Calculated properties

According to r²SCAN, MgZnO2 (magnesium zinc oxide) (space group Pna21, #33) has a strongest infrared line of 429 cm-1, a strongest infrared line's intensity of 556 km/mol, a total infrared intensity of 1998 km/mol and a highest polar longitudinal frequency of 670 cm-1.
According to r2SCAN+U, InMoO4 (indium molybdenum oxide) (space group P-3m1, #164) has a strongest infrared line of 831 cm-1, a strongest infrared line's intensity of 3069 km/mol, a total infrared intensity of 4486 km/mol and a highest polar longitudinal frequency of 971 cm-1.
According to r2SCAN+rVV10 and r2SCAN, Ba4P2O (space group I4mm, #107) has a strongest infrared line of 93 cm-1, a strongest infrared line's intensity of 1552 km/mol, a total infrared intensity of 4993 km/mol and a highest polar longitudinal frequency of 324 cm-1.
According to r2SCAN+U and HSE06, YVO3 (yttrium vanadium oxide) (space group C2/c, #15) has a strongest infrared line of 405 cm-1, a strongest infrared line's intensity of 609 km/mol, a total infrared intensity of 5007 km/mol and a highest polar longitudinal frequency of 738 cm-1.
According to r²SCAN, BaZnTe2O7 (space group Ama2, #40) has a strongest infrared line of 300 cm-1, a strongest infrared line's intensity of 1108 km/mol, a total infrared intensity of 7362 km/mol and a highest polar longitudinal frequency of 797 cm-1.
According to r2SCAN+rVV10 and r2SCAN, Mg3ZnTe4 (magnesium zinc telluride) (space group P-43m, #215) has a strongest infrared line of 243 cm-1, a strongest infrared line's intensity of 1214 km/mol, a total infrared intensity of 1871 km/mol and a highest polar longitudinal frequency of 296 cm-1.
At the r²SCAN level, Bi3(TeO6)(BO3) (space group P63) shows a strongest infrared line of 1280 cm-1, a strongest infrared line's intensity of 2983 km/mol, a total infrared intensity of 13956 km/mol and a highest polar longitudinal frequency of 1315 cm-1.
At the r²SCAN level, weberite-type Ca2Sb2O7 shows a strongest infrared line of 691 cm-1, a strongest infrared line's intensity of 1031 km/mol, a total infrared intensity of 8183 km/mol and a highest polar longitudinal frequency of 809 cm-1.
At the r²SCAN level, Sr2ZnWO6 (strontium zinc tungsten oxide) (space group P21/c, #14) shows a strongest infrared line of 600 cm-1, a strongest infrared line's intensity of 1211 km/mol, a total infrared intensity of 10266 km/mol and a highest polar longitudinal frequency of 749 cm-1.